According to PBEsol on r²SCAN geometries, Pt interstitial migration in cubic WN in Pm-3m, #221 (remark: not checked against measurements) has an activation energy for migration in three dimensions of 4.49 eV, a dissolution energy of Pt at the rate-limiting saddle point (reference: bulk platinum) of 7.98 eV, an energy of the true interstitial relative to the lowest-energy configuration, in which it occupies a host site of 1.00 eV and a diffusion barrier between interstitial sites, excluding paths that rest on a host atom's site of 3.49 eV.
According to r²SCAN+rVV10, Ta(NtBu)(NEt2)3 adsorbed on fluorinated rutile SnO2(110), with 4.7 terminal F and 4.7 bridging F per nm² (not dissociated, surface concentration 0.58E14 cm-2) (remark: the gap nearly closes, so it's sensitive to the cell and method) has a non-local van der Waals contribution to the adsorption energy of -1.08 eV.
According to CCSD(T) with measured sublimation enthalpies and rev-vdW-DF2's formation energy of the solid, the reaction 5 MoH2Cp2(g) + 3/2 Si2Cl6(g) + 29/2 H2(g) → Mo5Si3(s) + 5 CpH(g) + 25/2 C2H4(g) + 9 HCl(g) has a reaction enthalpy at 298 K of 2.35 eV.
At the HSE06 ΔSCF on r²SCAN geometries level, a Si–Li defect pair (Si_{Hf}–Li_{i}) in monoclinic HfO2 in P2_1/c, #14 (charge -1, atom: O with 1 Si at 1.71 Å and 2 Hf at 2.06 to 2.12 Å, 1.7 Å from the defect) (remark: such values missed their lab check) shows an O 1s core-level shift relative to the same site in the perfect crystal of 0.34 eV and an O 1s core-level shift with respect to the site-averaged pristine bulk value of 0.08 eV.
At the HSE06 on r²SCAN geometries level, an O atom (bonded to 3 In and 1 Ga; 2.96 Å from the defect) at an O vacancy holding one H (charge -1; as H on metal; the missing O was bonded to 2 In and 1 Zn; nearest metals In at 1.8 Å, In at 1.9 Å, Zn at 2.2 Å, Ga at 3.3 Å and Zn at 3.5 Å) in amorphous InGaZnO4 (cooled at 3 K/ps) (remark: such values missed their lab check; a learned potential made the glass; it may ionize in a larger cell; metals trap two of the electrons, and in HSE06 such forms are almost never as stable as charge +1) shows a NQCC C_Q for ¹⁷O of -1.94 MHz.
At the r²SCAN level, an added Si atom in TaB2 in P6/mmm (having taken the site of one B, which it pushed off) shows a local magnetic moment on Si of 0 μB, a V_rel of 20.3 Å³ and a closest Si-B contact of 1.93 Å.
According to ωB97M-V//ωB97X-D3(BJ), the gas-phase dissociation CoCp(NMe3)⁺ → Co(NMe3)⁺ + Cp (remark: not checked against measurements) has a dissociation energy at 0 K of 3.58 eV.
At the HSE level, a P–P defect pair (P_{N}–P_{N}) in GaN (charge +1, spin 1/2, about Cs symmetry, nucleus: Ga with 3 N at 1.92 to 1.93 Å and 1 P at 2.24 Å, 2.24 Å from the atom with the most spin, mean of 2 alike) (remark: this charge is never the stable one) shows a CQ(⁶⁹Ga) of 14.9 MHz, an asymmetry parameter η of 0.08, a net spin within the atom's Voronoi cell of 0.000 electrons, a l = 0 projected spin population in the atom's PAW sphere of -0.001 electrons, a local p-channel spin population (PAW-sphere projection) of -0.004 electrons and a d-orbital spin population in the atom's PAW sphere of 0.002 electrons.
According to TASK on r²SCAN geometries, InAlP2 (P-4m2) with Sn on 12.5% of the Al sites (1.4×10²¹ cm⁻³) (ordered alloy, periodic array of neutral dopants, at the undoped r2SCAN lattice, no spin-orbit coupling) (remark: not checked against measurements; other states lie between the host-like edges; the band edge that is followed isn't the host's outermost in this method; its carriers are neither clearly free nor bound) has a computed doping-induced band gap change between the host-like band edges of -0.031 eV.
At the HSE06 on r²SCAN geometries level, a Ga atom (with a share of the trapped electrons; neighbours O at 1.85, 1.95, 1.95 and 2.12 Å; nearest metal In at 2.74 Å; 1.94 Å from the defect) at an O vacancy with one H 2.4 Å away (charge -1; as H on metal; the missing O was bonded to 2 In, 1 Ga and 1 Zn; the metals nearest to the vacant site are In at 1.7 Å, Ga at 1.9 Å, Zn at 2.3 Å, In at 2.6 Å and Zn at 3.4 Å) in amorphous In-Ga-Zn oxide (In:Ga:Zn = 1:3:6) (remark: such values missed their lab check; a learned potential made the glass; it may ionize in a larger cell; metals trap two of the electrons, and in HSE06 such forms are almost never as stable as charge +1) shows a ⁷¹Ga quadrupolar coupling constant C_Q of -12.1 MHz and an electric field gradient asymmetry parameter of 0.46.
According to PBE0-D3(BJ)//ωB97X-D3(BJ), the gas-phase protolysis NiCl2 + CH3C(O)OH → Ni(CH3C(O)O)Cl + HCl (remark: the same calculation in ωB97M-V missed its lab check on transition metals' reaction enthalpies) has an enthalpy change from reactants to products at 298 K of -0.8 kJ mol⁻¹.
According to HSE, H_i defect in amorphous In-Mg oxide, cation ratio In:Mg = 5:1 (simulation cell of 145 atoms, sample ID 4, Fermi level at the conduction band bottom, energies vs. ½H2) (remark: a learned potential made the glass; not checked against measurements) has a min. E_f over sites (charge state +1) of -1.16 eV and a ΔEf(q = -1) at the lowest-energy site, with q = -1 limited to the hydride of 1.21 eV.
According to ωB97M-V/SMD//B3LYP-D4, the third intermediate in the aqueous cleavage of the Si-Si bond of SiHF2-SiH3 (a cluster model of silicon) by HF2⁻ with NH4⁺ (3 further explicit waters, etchant at 1 mol/L, its parts already together, associative path; at this point: with the bond broken and a new group on the center) has a q_IAO(central Si) of 1.80 e and an IAO atomic charge on the departing Si atom of -0.25 e.
At the r²SCAN ΔSCF level, a Ca–F defect pair (Ca_{Zr}–F_{O}) in monoclinic ZrO2 (charge -1, on the O site with 3 Zr at 2.05 to 2.16 Å, atom: Ca with 6 O at 2.20 to 2.39 Å and 1 F at 2.24 Å, part of the defect) (remark: such values missed their lab check, which had only other elements) shows a Ca 2p core-level binding energy shift relative to substitutional Ca on the Zr site in charge state -2 of 0.45 eV, an initial-state term of ΔEB(Ca 2p) (reference: Ca on the Zr site, defect charge -2) of 0.40 eV and a final-state component of the Ca 2p CLS (vs. Ca_Zr with q = -2) of 0.05 eV.
At the r²SCAN level, near-interface H interstitial in Si3N4/Si(111) (2.4 Å from interface 1 into the Si, 1×Si bonds at Q = +1, 1×Si bonds at Q = -1, EF at Si valence-band top, chemical potential from the isolated H2 molecule) (remark: one site in one model; not checked against measurements) shows a formation energy (q = +1) of -0.01 eV, a formation energy (q = 0) of 1.26 eV and a formation energy (q = -1) of 1.99 eV.
At the PBE0-D3(BJ)//ωB97X-D3(BJ) level, the gas-phase dissociation NbF5(NMe3) → NbF5 + NMe3 (remark: not checked against measurements) shows a bond dissociation energy (BDE) at 0 K of 1.20 eV.
At the RPBE//rev-vdW-DF2 level, CH3NH2(ads) on NiAl(100) with Al termination (remark: the same calculation in rev-vdW-DF2 missed its lab check on binding energies) shows an adsorption Gibbs free energy ΔG_ads(T, p) at T = 200 °C and p = 10 Pa, harmonic approximation of 0.33 eV, an adsorption Gibbs free energy ΔG_ads(T, p) at T = 300 °C and p = 10 Pa, harmonic approximation of 0.58 eV and an adsorption Gibbs free energy ΔG_ads(T, p) at T = 400 °C and p = 10 Pa, harmonic approximation of 0.82 eV.
At the r²SCAN ΔSCF on r²SCAN+rVV10 geometries level, an S atom (bonded to H and C, and to Si of the surface) of intact adsorbed EtSH on bare Si0.5Ge0.5(100), with buckled dimers (p(2×2)) (coverage 0.82 per nm²) (remark: its lab check passed, but had no case like this; one random arrangement of the alloy) shows a S 2p3/2 core-level binding energy (CLBE, from the surface's pre-adsorption vacuum level, aligned to one measured peak) of 169.11 eV.
According to r²SCAN, an O–Sc defect pair (O_{C}–Sc_{Si}) in 4H-SiC (4H polytype, charge +1, on the C site with 4 Si at 1.88 to 1.90 Å and the Si site with 4 C at 1.88 to 1.89 Å, atom: Sc with 4 C at 2.09 to 2.93 Å and 1 O at 2.12 Å, part of the defect) has a ground-state Bader charge of Sc of 1.74 e.
According to HSE, a Si dangling bond (backed by three Si, a centre of the Pb family) near the interface of HfO2/SiO2 on Si(110) (0.6 Å into the Si from interface 4, the lower (110) face of Si against SiO2) (remark: one site in one model; this method failed its lab check) has a +1/0 CTL with respect to the VBM of Si of 0.00 eV and a 0/-1 CTL with respect to the VBM of Si of 0.89 eV.
At the ωB97M-V/SMD//B3LYP-D4 with 12 explicit outer waters and a learned potential's vibrations level, the aqueous conversion of [As(C4H2O6)(OH)3]²⁻ (octahedral, singlet, ligand bound by 2 alcohol O and 1 carboxyl O) to [As(C4H3O6)(OH)4]²⁻ (octahedral, singlet, ligand bound by 1 alcohol O and 1 carboxyl O, protonated at alcohol O) (balanced by liquid water; ligand, in any protonation state: L-tartrate) (remark: not checked against measurements; unsure by about 10 kJ/mol) shows a ΔG⦵ at 25 °C of 10.0 kJ mol⁻¹.
At the r²SCAN level, an O atom (neighbours In at 2.12 Å (which has 5 O), In at 2.13 Å (3 O), Zn at 2.19 Å (5 O), In at 2.23 Å (6 O); 2.92 Å from the defect) at an O vacancy with one H 2.7 Å away (charge 0; as H on metal; the missing O was bonded to 3 In; the metals nearest to the vacant site are In at 1.7 Å, Zn at 2.4 Å, In at 2.5 Å, Zn at 2.5 Å and Zn at 3.2 Å) in amorphous In-Zn oxide (In:Zn = 2:1) (remark: a learned potential made the glass; the structure isn't a minimum in HSE06; it may ionize in a larger cell; this form is never the stable one in HSE06) shows a site-projected s spin magnetisation (PAW sphere) of 0.003 electrons and a l = 1 projected spin population in the atom's PAW augmentation sphere of 0.036 electrons.
At the LDA level, wurtzite GaN with Be on 4.17% of the cation sites and Zr on 4.17% of the cation sites (stress-free, one quasi-random Ga44Be2Zr2N48 cell, single domain) (remark: not checked against measurements) shows a stiffness tensor element c11 of 349 GPa, a stiffness tensor element c12 of 138 GPa, a stiffness tensor element c13 of 107 GPa, a stiffness tensor element c33 of 381 GPa and a stiffness tensor element c44 of 91 GPa.
At the HSE level, a F–N defect pair (F_{O}–N_{O}) in ordered Hf0.5Zr0.5O2 in Pc, #7 (polar orthorhombic phase, Hf and Zr in alternate (001) planes, charge -1, spin 1/2, on the O site with 1 Hf and 2 Zr at a mean 2.11 Å and the O site with 2 Hf and 2 Zr at a mean 2.19 Å, about C1 symmetry, nucleus: Zr with 6 O at 2.11 to 2.41 Å and 1 F at 2.17 Å, with the most spin) (remark: not checked against measurements) shows a CQ(⁹¹Zr) of 22.8 MHz and an asymmetry parameter η of 0.12.